First-principles data

We ran r²SCAN+D3(BJ)-ATM on CuIrNb2 (Pmm2) and found that its E_f is -0.25 eV/atom. We ran MACE-MPA-0 (machine-learned potential) on TaNbMo2 (Fm-3m) and found that its E_f is -0.15 eV/atom. When B8MgSc3 (P6/mmm) is calculated with LDA (remark: doubtful: it includes the strain energy of another functional's geometry), the E_f is -0.70 eV/atom. When C3Ti2Zr (I4/mmm) is calculated with PET-OMat-S (machine-learned potential), the E_f is -0.81 eV/atom. When ordered Cs1.5Rb0.5PdC2 (Cm) is calculated with GGA-PBE (remark: doubtful: it includes the strain energy of another functional's geometry), the E_f is 0.02 eV/atom. We ran GGA-PBEsol on MoNZr (P3m1) and found that its E_f is -0.86 eV/atom. We ran LAK on half-Heusler LiZnAs (F-43m) and found that its E_f is -0.59 eV/atom. We ran LDA on chalcopyrite InLiTe2 and found that its E_f is -0.59 eV/atom.